First-principles data

When Zr$_{Y}$ (site 2 of 2) in SnY$_3$Te$_2$ (C2/m) (1 in every 15 substituted) is calculated with r2SCAN meta-GGA, the density of states within about 0.4 eV of the Fermi level is 0.370 states/eV per atom.

When InTi$_4$GeC$_2$ (P$\bar{6}$m2) is calculated with vdW-DF-C09, the density of states within about 0.4 eV of the Fermi level is 0.405 states/eV per atom.

When the (0001) surface of NbNi3 (R-3m) (12.8 Å film) is calculated with HSE12 (remark: doubtful: it includes the strain energy of another functional's geometry), the surface energy is 2.4 J/m².

We ran DFT (PBEsol) on a (110) film of NiCo$_2$Ru$_2$Si$_{10}$ (thickness: approx. 9 Å, indexing: ordered cell, substitution: V for outermost Co) and found that its density of states within about 0.2 eV of the Fermi level is 0.430 states/eV per atom, its spin polarisation near the Fermi level is 12.64 % and its largest spin moment on one atom is 1.214 μB.

When Au$_6$Pd$_3$Mn$_2$ (100) (C2/m) (slab thickness = 8.6 Å) is calculated with r2SCAN meta-GGA, the work function is 4.8 eV.

We ran HSEsol on WCu4Al3 (P4/mmm) and found that its computed band gap is 0.0 eV.

When Si substituting for P in CaTiP2O8 (C2/m) (1 in 6) is calculated with Hartree-Fock, the net spin moment of the cell is 1 μB and the largest spin moment on one atom is 0.810 μB.

We ran r2SCAN meta-GGA on ordered Co$_2$Si$_{0.5}$Ge$_{0.5}$ (Pmn2$_1$) and found that its density of states within about 0.4 eV of the Fermi level is 0.711 states/eV per atom, its spin polarisation near the Fermi level is -39.16 % and its largest spin moment on one atom is 1.154 μB.

We ran MACE-MPA-0 (machine-learned potential) on Lu substituting for Sc in ScNi2Al2 (P4/nmm) (1 in 8) and found that its substitution energy is -0.1 eV.

When MgK$_2$H$_4$ (I4/mmm) is calculated with optB88-vdW, the computed band gap is 3.6 eV.

We ran vdW-DF3-opt1 on Pd$_{Ag}$ in AgCo$_2$Sc$_5$ (Fmmm) (1 in every 4 substituted) and found that its substitution energy is -1.2 eV.

When thiospinel Rh$_2$NiS$_4$ is calculated with OFR2, the reflectance at 589 nm is 47.87 %, the refractive index at 589 nm is 3.938, the extinction coefficient at 589 nm is 2.415, the refractive index at 193 nm is 1.688 and the extinction coefficient at 193 nm is 1.620.

We ran r2SCAN0 on Se$_{V}$ in V$_2$CaO$_6$ (C2/m) (1 in every 6 substituted) (remark: doubtful) and found that its computed widest gap near the Fermi level is 2.498 eV.

When In substituting for Sn (site 1 of 2) in Pd12AgSn3 (P4/mmm) (1 in 6) is calculated with r2SCAN meta-GGA, the lattice constant a is 4.014 Å, the lattice constant c is 15.77 Å, the mean distance from the doped site to its 12 nearest neighbours is 2.836 Å and the change in volume per atom is -0.083 %.

We ran HSE06 hybrid DFT on Pb$_{Sb}$ in Y$_4$SiSb$_2$ (I$\bar{4}$2d) (1 in every 8 substituted) and found that its density of states within about 0.4 eV of the Fermi level is 0.681 states/eV per atom.

We ran r2SCAN+SOC on Pd$_{Pt}$ (12-fold site) in Pt$_3$SrP (C2/m) (1 in every 18 substituted) (remark: doubtful: it includes the strain energy of another functional's geometry) and found that its substitution energy is -0.1 eV.

When the (100) surface of BaGaSbF (P4/nmm) (9.6 Å film) is calculated with HSE06 hybrid DFT, the computed smallest direct gap is 0.994 eV.

When Ru$_6$Sc$_2$B (Fm$\bar{3}$m) is calculated with DFT (PBEsol), the formation energy is -0.2 eV per atom.

When GaInAg$_2$Te$_4$ (100) (I$\bar{4}$2m) (slab thickness = 15.7 Å) is calculated with HSE06 hybrid DFT, the surface energy is 0.4 J/m².

We ran r2SCAN meta-GGA on Ag$_2$B$_2$SSe$_3$ (100) (C2) (slab thickness = 9.0 Å) and found that its electron affinity is 3.9 eV.

When La$_3$GeS$_2$ (001) (Immm) (slab thickness = 18.8 Å) is calculated with rMS-RPBEl, the work function is 1.9 eV.

When Cu$_2$SiSe$_3$ (100) (Imm2) (slab thickness = 11.7 Å) is calculated with vdW-DF3-opt1, the computed band gap is 0.4 eV.

We ran DFT (PBEsol) on CdMgSSe (Cm) and found that its volume is 25 Å³ per atom.

When AlV$_2$N (P6$_3$/mmc) is calculated with PBEsol+DMFT, the largest lasting moment of a d shell in the paramagnet is 0.242 μB, the largest instantaneous moment of a d shell is 1.839 μB and the mass enhancement of the quasiparticles is 1.329.